At the HSE level, a substitutional Sr impurity at the Hf site next to a substitutional Si impurity at the Hf site (Sr(Hf)–Si(Hf)) in ordered Hf0.5Zr0.5O2 (Pc, no. 7) (polar orthorhombic phase, Hf and Zr in alternate (001) planes, charge -1, spin 1/2, about C1 symmetry, nucleus: O with 2 Hf at 2.07 to 2.12 Å and 1 Zr at 2.15 Å, 2.56 Å from the atom with the most spin) (remark: this charge is never the stable one) shows a smallest-magnitude principal value of the ¹⁷O hyperfine tensor of -1.02 MHz, a ¹⁷O A-tensor eigenvalue of intermediate magnitude of -1.23 MHz, a largest-magnitude principal value of the ¹⁷O hyperfine tensor of -23.3 MHz and an A_iso^core(¹⁷O) of 6.11 MHz.

According to HSE, Ag on In's site in bixbyite In2O3 (Ia-3) (charge +1, spin 1/2, on the In site with 6 O at a mean 2.18 Å, about Ci symmetry, nucleus: O with 1 Ag at 2.04 Å and 3 In at 2.21 to 2.26 Å, 2.04 Å from the atom with the most spin, mean of 4 alike) has a smallest-magnitude principal value of the ¹⁷O hyperfine tensor of -2.65 MHz, a ¹⁷O A-tensor eigenvalue of intermediate magnitude of -2.76 MHz, a largest-magnitude principal value of the ¹⁷O hyperfine tensor of -22.6 MHz and an A_iso^core(¹⁷O) of 5.22 MHz.

At the HSE level, a substitutional Ga impurity at the Mg site next to a substitutional F impurity at the O site (Ga(Mg)–F(O)) in magnesium oxide (charge +1, spin 1/2, about C4v symmetry, nucleus: O with 6 Mg at 2.07 to 2.11 Å, 4.66 Å from the atom with the most spin, mean of 4 alike) (remark: this charge is never the stable one) shows a smallest-magnitude principal value of the ¹⁷O hyperfine tensor of -3.60 MHz, a ¹⁷O A-tensor eigenvalue of intermediate magnitude of -3.61 MHz, a largest-magnitude principal value of the ¹⁷O hyperfine tensor of -4.65 MHz and an A_iso^core(¹⁷O) of 0.15 MHz.

According to HSE, an O self-interstitial next to a substitutional Zr impurity at the Hf site (O(i)–Zr(Hf)) in ferroelectric orthorhombic hafnium oxide (charge +1, spin 1/2, about C1 symmetry, nucleus: O with 1 O at 1.31 Å, 1 Zr at 2.16 Å and 2 Hf at 2.19 to 2.84 Å, part of the defect, 1.31 Å from the atom with the most spin) (remark: this charge is never the stable one; the electron may be partly the host's own) has a smallest-magnitude principal value of the ¹⁷O hyperfine tensor of 31.6 MHz, a ¹⁷O A-tensor eigenvalue of intermediate magnitude of 35.7 MHz, a largest-magnitude principal value of the ¹⁷O hyperfine tensor of -163 MHz and an A_iso^core(¹⁷O) of 53.2 MHz.

According to HSE, Al on Zr's site next to Cl on O's site in monoclinic ZrO2 (P21/c) (charge +1, spin 1/2, on the O site with 3 Zr at a mean 2.09 Å, about C1 symmetry, nucleus: O with 3 Zr at 2.06 to 2.17 Å, 2.65 Å from the atom with the most spin) (remark: this charge is never the stable one) has a smallest-magnitude principal value of the ¹⁷O hyperfine tensor of 1.33 MHz, a ¹⁷O A-tensor eigenvalue of intermediate magnitude of 1.59 MHz, a largest-magnitude principal value of the ¹⁷O hyperfine tensor of -32.0 MHz and an A_iso^core(¹⁷O) of 9.34 MHz.

At the HSE level, Fe on Hf's site in HfSiO4 (I41/amd) (charge 0, spin 3, about C1 symmetry, nucleus: O with 1 Si at 1.67 Å and 1 Hf at 2.14 Å, 2.8 Å from the atom with the most spin) (remark: the ground state is unsure) shows a smallest-magnitude principal value of the ¹⁷O hyperfine tensor of 10.5 MHz, a ¹⁷O A-tensor eigenvalue of intermediate magnitude of 10.8 MHz, a largest-magnitude principal value of the ¹⁷O hyperfine tensor of -46.4 MHz and an A_iso^core(¹⁷O) of 15.8 MHz.

At the HSE level, a substitutional Re impurity at the Al site (Re(Al)) in α-alumina (charge +1, spin 3/2, about C3 symmetry, nucleus: O with 3 Al at 1.88 to 2.07 Å and 1 Re at 2.02 Å, 2.02 Å from the atom with the most spin, mean of 3 alike) shows a smallest-magnitude principal value of the ¹⁷O hyperfine tensor of -2.29 MHz, a ¹⁷O A-tensor eigenvalue of intermediate magnitude of 3.04 MHz, a largest-magnitude principal value of the ¹⁷O hyperfine tensor of -5.01 MHz and an A_iso^core(¹⁷O) of 1.96 MHz.

At the HSE level, a substitutional Zn impurity at the Y site (Zn(Y)) in C-type yttrium oxide (charge 0, spin 1/2, on the Y site with 6 O at a mean 2.28 Å, about C1 symmetry, nucleus: O with 3 Y at 2.26 to 2.37 Å, with the most spin) (remark: a lower, rearranged state exists) shows a smallest-magnitude principal value of the ¹⁷O hyperfine tensor of 79.8 MHz, a ¹⁷O A-tensor eigenvalue of intermediate magnitude of 81.2 MHz, a largest-magnitude principal value of the ¹⁷O hyperfine tensor of -287 MHz and an A_iso^core(¹⁷O) of 104 MHz.